First-principles data

beta-dimolybdenum nitride, +2.4% [110]/[001] shear strain by rMGGAC => average DOS within approximately ±0.2 eV of the Fermi level 0.663 states/eV per atom
Zr₃S₃Se₂Te (#156), lattice parameters set to Ti₃S₃Se₂Te values by optPBE-vdW => average DOS within approximately ±0.2 eV of the Fermi level 0.602 states/eV per atom
Ba₂CuO₃ (#71) by PBEsol => average DOS within approximately ±0.2 eV of the Fermi level 0.117 states/eV per atom
Nb₆NiCu (#200) by r2SCAN+rVV10 => average DOS within approximately ±0.2 eV of the Fermi level 1.268 states/eV per atom